{"formula": "KZnB3O6", "sg": "P-1", "case": "holes", "xc": "HSE06+SOC", "absolute Seebeck coefficient S(T = 600 K) at doping level N = 1e+18 cm⁻³ [uV/K]": 773, "absolute Seebeck coefficient S(T = 600 K) at doping level N = 1e+19 cm⁻³ [uV/K]": 575, "absolute Seebeck coefficient S(T = 600 K) at doping level N = 1e+20 cm⁻³ [uV/K]": 377, "absolute Seebeck coefficient S(T = 600 K) at doping level N = 1e+21 cm⁻³ [uV/K]": 182}
{"formula": "Ca₆HfS₈", "sg": "No. 225", "case": "n-type conduction", "xc": "HSE06+SOC", "absolute Seebeck coefficient S(T = 900 K) at doping level N = 1e+18 cm⁻³ [uV/K]": -679, "absolute Seebeck coefficient S(T = 900 K) at doping level N = 1e+19 cm⁻³ [uV/K]": -481, "absolute Seebeck coefficient S(T = 900 K) at doping level N = 1e+20 cm⁻³ [uV/K]": -287, "absolute Seebeck coefficient S(T = 900 K) at doping level N = 1e+21 cm⁻³ [uV/K]": -115}
{"formula": "Ba₃TiSn₂O₉", "sg": "No. 164", "case": "calculated at 600 K", "xc": "r2SCAN", "a-axis lattice thermal conductivity [W/mK]": 3.5, "lattice thermal conductivity along [010] [W/mK]": 3.5, "κph ∥ c [W/mK]": 3.5}
{"formula": "Pd₅GaP", "sg": "No. 123", "xc": "r²SCAN+SOC", "remark": "The undoped crystal's own electrons and holes change the coefficient by 10 μV/K or more up to 10²⁰ per cm³ at 300 K, up to 10²¹ at 600 K and up to 10²¹ at 900 K, and the second set's often at heavier doping and lower temperature too. Those values, of which some even have their sign reversed, hang on the overlap, and on giving electrons and holes the same relaxation time. r2SCAN can close a real gap", "intrinsic σ/τ at 300 K [×10¹⁸ per Ω m s]": 200, "intrinsic σ/τ at 600 K [×10¹⁸ per Ω m s]": 200, "intrinsic σ/τ at 900 K [×10¹⁸ per Ω m s]": 200}